First-principles data

We ran r2SCAN on wurtzite BP (P63mc) (+0.8% uniaxial strain along [11-20]) and found that its strain energy per atom is 0.918 meV per atom and its stress along the uniaxial loading direction (positive for tension) is 3.303 GPa.
We ran PBEsol on tetragonal Cs₂CaCl₂I₂ (I4/mmm) (+3% [100] uniaxial strain, lateral dimensions fixed) and found that its strain energy per atom is 3.824 meV per atom and its stress along the uniaxial loading direction (positive for tension) is 0.985 GPa.
We ran r²SCAN+D3(BJ) on WMoS4 (P-6m2) (-1% uniaxial strain along [11-20]) and found that its strain energy per atom is 1.394 meV per atom and its stress along the uniaxial loading direction (positive for tension) is -2.400 GPa.
We ran MACE-MPA-0 (machine-learned potential) on trigonal Ga₄NP₂Sb (P3m1) (+2% strain applied along the [11̄00] axis) and found that its strain energy per atom is 0.986 meV per atom and its stress along the uniaxial loading direction (positive for tension) is 0.758 GPa.
We ran LDA on tetradymite-type Bi2Te2Se (R-3m) (+3% uniaxial strain along [1-100]) and found that its strain energy per atom is 4.983 meV per atom and its stress along the uniaxial loading direction (positive for tension) is 1.728 GPa.
When rhombohedral Al₂O₃ (R3m) (+3% isotropic strain within the (0001) plane) is calculated with vdW-DF3-opt2, the strain energy per atom is 25.80 meV per atom and the average in-plane stress (σxx + σyy)/2 (tensile > 0) is 14.06 GPa.
We ran LDA on rhombohedral In₃Ga₂As₅ (R3m) (+3% isotropic strain within the (0001) plane) and found that its strain energy per atom is 17.60 meV per atom and its average in-plane stress (σxx + σyy)/2 (tensile > 0) is 3.533 GPa.
When tetragonal GaAs (P4₂/mnm) (+2.4% isotropic strain within the (001) plane) is calculated with Tersoff (force field), the strain energy per atom is 6.306 meV per atom and the average in-plane stress (σxx + σyy)/2 (tensile > 0) is 1.831 GPa.
We ran r2SCAN on monoclinic Mg₄TaNbN₆ (Cm) (+1.6% isotropic strain within the (100) plane) and found that its strain energy per atom is 3.882 meV per atom and its average in-plane stress (σxx + σyy)/2 (tensile > 0) is 2.955 GPa.
We ran PET-MAD-S 1.6 (machine-learned potential) on orthorhombic NbVO₅ (Pmn2₁) (+1.6% isotropic strain within the (001) plane) and found that its strain energy per atom is 2.858 meV per atom and its average in-plane stress (σxx + σyy)/2 (tensile > 0) is 2.104 GPa.
When rhombohedral SrCdAsI (R3̄m) (-1% isotropic strain within the (0001) plane) is calculated with r²SCAN+D3(BJ), the strain energy per atom is 1.546 meV per atom and the average in-plane stress (σxx + σyy)/2 (tensile > 0) is -0.780 GPa.
When trigonal Ga₄Te₃Se (P3m1) ([0001]–[112̄0] shear strain: +0.75%) is calculated with LDA, the strain energy per atom is 0.050 meV per atom and the tangential stress is 0.075 GPa.
We ran HSE06+D3(BJ) on rhombohedral Sb₂Te₃ (+1.6% [11̄00] uniaxial strain, lateral dimensions fixed) and found that its strain energy per atom is 2.540 meV per atom and its stress along the uniaxial loading direction (positive for tension) is 1.641 GPa.
We ran PBEsol on monoclinic Sr₂CAs₂ClBr (Cm) (-1.5% strain applied along the [010] axis) and found that its strain energy per atom is 0.391 meV per atom and its stress along the uniaxial loading direction (positive for tension) is -0.291 GPa.
We ran r2SCAN on orthorhombic InGa₃PSb₂As (Pmm2) (-1% strain applied along the [001] axis) and found that its strain energy per atom is 0.562 meV per atom and its stress along the uniaxial loading direction (positive for tension) is -0.675 GPa.
When orthorhombic Ge₂SiN₄ (Imma) (under biaxial strain of -2.25% in the (001) plane, other dimensions fixed) is calculated with PET-OMAD-S (machine-learned potential), the strain energy per atom is 18.83 meV per atom and the average in-plane stress (σxx + σyy)/2 (tensile > 0) is -14.96 GPa.
When hexagonal NaBC (P6₃/mmc) (-3% isotropic strain within the (0001) plane) is calculated with r²SCAN+D3(BJ)-ATM, the strain energy per atom is 33.40 meV per atom and the average in-plane stress (σxx + σyy)/2 (tensile > 0) is -20.38 GPa.
We ran non-SCC DFTB (tight binding) on α-cristobalite SiO₂ (P4₁2₁2) (under biaxial strain of +2% in the (100) plane, other dimensions fixed) and found that its strain energy per atom is 1.613 meV per atom and its average in-plane stress (σxx + σyy)/2 (tensile > 0) is 0.946 GPa.
When monoclinic In₄BAs₂PSb₂ (Cm) (-1.6% isotropic strain within the (001) plane) is calculated with MACE-MPA-0 (machine-learned potential), the strain energy per atom is 3.155 meV per atom and the average in-plane stress (σxx + σyy)/2 (tensile > 0) is -1.139 GPa.
We ran CHGNet 0.3.0 (machine-learned potential) on hexagonal Pt₂Te (P6₃/mmc) (+4.5% [11̄00] uniaxial strain, lateral dimensions fixed) and found that its strain energy per atom is 19.84 meV per atom and its stress along the uniaxial loading direction (positive for tension) is 6.570 GPa.
We ran r2SCAN on Li3ClI2 (Imm2) (+1.5% biaxial strain in the (001) plane) and found that its strain energy per atom is 0.603 meV per atom and its average in-plane stress (σxx + σyy)/2 (tensile > 0) is 0.220 GPa.
When orthorhombic KBa₂BiO₅ (Immm) (-3% isotropic strain within the (010) plane) is calculated with MACE-MPA-0 (machine-learned potential), the strain energy per atom is 17.03 meV per atom and the average in-plane stress (σxx + σyy)/2 (tensile > 0) is -4.736 GPa.
We ran GFN1-xTB (tight binding) on trigonal SnSi₂ (P3m1) (+2.4% isotropic strain within the (0001) plane) and found that its strain energy per atom is 10.55 meV per atom and its average in-plane stress (σxx + σyy)/2 (tensile > 0) is 2.660 GPa.
When In3GaP3As (Amm2) (+3% biaxial strain in the (001) plane, other dimensions held) is calculated with LDA, the strain energy per atom is 20.03 meV per atom and the average in-plane stress (σxx + σyy)/2 (tensile > 0) is 4.094 GPa.